DFT results

DFT (r2SCAN) predicts that PtNa₂Se₂ (Cmc2₁) (uniaxial strain ε = +2.4% along [010]) has a total energy per atom referenced to zero strain of 1.325 meV atom⁻¹ and a stress along the uniaxial loading direction (positive for tension) of 0.762 GPa.

DFT (PBEsol) gives TiLaSi (P4/nmm) (remark: without LO-TO splitting) a highest phonon wavenumber at q = 0 (without LO–TO splitting) of 308 1/cm.

hybrid DFT (HSE06) gives Cu₄PtRuMg₂ (I4/mmm) a calculated band gap of 0.00 eV.

DFT (r2SCAN) predicts that LaRa₂PO₆ (Fm3̄m) (remark: doubtful) has a hole conductivity effective mass (directional harmonic mean) of 2.141 m_0.

DFT (r2SCAN) gives B₂PBi (R3m) an elastic stiffness constant C44 of 81.73 GPa, a Poisson's ratio (Voigt–Reuss–Hill average) of 0.177, an isotropic aggregate VP of 5.871 km/s, a transverse sound velocity vt of the polycrystalline aggregate of 3.676 km/s and a Debye characteristic temperature from elastic data of 479.6 K.

PET-OMAD-S (machine-learned potential) predicts that MoN (P6₃/mmc) ((101̄0) biaxial strain, ε = -2.4%) (remark: without LO-TO splitting) has a highest phonon wavenumber at q = 0 (without LO–TO splitting) of 680 1/cm.

r2SCAN+D3(BJ) predicts that ZrSe₃ (P2₁/m) ((001) biaxial strain, ε = +1.5%) has a min. optical phonon freq. at Γ (imag. as negative) of 49.74 1/cm.

DFT (r2SCAN) predicts that CoLaP (I4₁md) (keeping the LaRhP lattice) (remark: without LO-TO splitting) has a highest phonon wavenumber at q = 0 (without LO–TO splitting) of 294 1/cm.